Simulation summary

* TaCoP in Pnma: r2SCAN largest atomic moment 0.71 μB, magnetisation 0.23 T, size of the spin polarisation at Fermi level 12 %, lead of parallel spins over the best other order 19 meV per magnetic atom
* cubic CrAsS in P213: r2SCAN largest atomic moment 2.86 μB, magnetisation 0.66 T, lead of parallel spins over the best other order 75 meV per magnetic atom
* monoclinic Fe3RuV2O12 in Cc: r²SCAN+U largest atomic moment 3.92 μB, magnetisation 0.13 T
* tetragonal Co12Zn4C3 in P4/mmm: r2SCAN largest atomic moment 2.12 μB, magnetisation 0.38 T, size of the spin polarisation at Fermi level 67 %, lead of parallel spins over the best other order -18 meV per magnetic atom
* trigonal K2Ra2V3F12 in P3m1: r²SCAN+U (remark: the magnetic order is undecided) largest atomic moment 2.23 μB, magnetisation 0.12 T, lead of parallel spins over the best other order -73 meV per magnetic atom
* cubic Fe2CoIr in Fm-3m: r2SCAN largest atomic moment 3.27 μB, magnetisation 2.12 T, size of the spin polarisation at Fermi level 59 %, lead of parallel spins over the best other order 137 meV per magnetic atom
* trigonal CuNiO2 in P3121: r2SCAN (remark: the magnetic order is undecided) largest atomic moment 1.53 μB, magnetisation 0.00 T
* monoclinic CoMnPN3 in Cc: r²SCAN+rVV10 largest atomic moment 3.54 μB, magnetisation 0.00 T, lead of parallel spins over the best other order -430 meV per magnetic atom
* orthorhombic FeOF in Ama2: r²SCAN+U largest atomic moment 3.87 μB, magnetisation 0.00 T, lead of parallel spins over the best other order -222 meV per magnetic atom; vs lab value: FeOF (P42/mnm): ordered moment 4.8 μB (for Fe, 4.2 K)
* tetragonal Sr2NiNbO6 in I4/mmm: r2SCAN largest atomic moment 1.36 μB, magnetisation 0.00 T, lead of parallel spins over the best other order -71.1 meV per magnetic atom
* tetragonal Mn3FeTe4 in I-42m: r²SCAN+rVV10 (remark: the magnetic order is undecided) largest atomic moment 4.14 μB, magnetisation 0.05 T, lead of parallel spins over the best other order -314 meV per magnetic atom
* monoclinic CuMnF4 in P21/c: PBE+U largest atomic moment 4.23 μB, magnetisation 0.58 T, lead of parallel spins over the best other order -30 meV per magnetic atom
* LiMnGeF7 in P-3: r²SCAN+rVV10 largest atomic moment 4.25 μB, magnetisation 0.00 T, lead of parallel spins over the best other order -40 meV per magnetic atom
* hexagonal Li3EuAg2 in P6/mmm: PBE largest atomic moment 6.86 μB, magnetisation 0.67 T, size of the spin polarisation at Fermi level 32 %, lead of parallel spins over the best other order 11 meV per magnetic atom
* trigonal CrThOsO6 in P312: r²SCAN+U largest atomic moment 2.40 μB, magnetisation 0.00 T, lead of parallel spins over the best other order -42 meV per magnetic atom
* cubic Fe3Sb in Pm-3m: r2SCAN largest atomic moment 2.90 μB, magnetisation 1.72 T, size of the spin polarisation at Fermi level 37 %, lead of parallel spins over the best other order 122.5 meV per magnetic atom
* triclinic CoWO4·H2O in P-1: r²SCAN+U largest atomic moment 2.61 μB, magnetisation 0.00 T, lead of parallel spins over the best other order -1 meV per magnetic atom
* tetragonal Eu3V2O7 in I4/mmm: r2SCAN largest atomic moment 6.61 μB, magnetisation 1.37 T, size of the spin polarisation at Fermi level 61 %
* monoclinic Co3V2O8 in C2/m: r²SCAN+U largest atomic moment 2.62 μB, magnetisation 0.23 T, lead of parallel spins over the best other order -21 meV per magnetic atom
* tetragonal KBaW2O6 in P4/mmm: r2SCAN (remark: the magnetic order is undecided) largest atomic moment 0.17 μB, magnetisation 0.00 T, size of the spin polarisation at Fermi level 0.0 %, lead of parallel spins over the best other order -3 meV per magnetic atom
* tetragonal NaVH5 in P4/nmm: PBE largest atomic moment 0.56 μB, magnetisation 0.00 T, size of the spin polarisation at Fermi level 0.0 %, lead of parallel spins over the best other order -55.3 meV per magnetic atom
* tetragonal KMnCrTe2 in I-4m2: r2SCAN largest atomic moment 4.16 μB, magnetisation 0.00 T, lead of parallel spins over the best other order -438 meV per magnetic atom
* AgTaCl7 in P-1: r²SCAN+rVV10 (remark: the magnetic order is undecided) largest atomic moment 0.38 μB, magnetisation 0.00 T, lead of parallel spins over the best other order 0.0 meV per magnetic atom
* Cs6Cu3Cl10 in C2: r²SCAN+rVV10 largest atomic moment 0.33 μB, magnetisation 0.02 T, size of the spin polarisation at Fermi level 98 %, lead of parallel spins over the best other order 9 meV per magnetic atom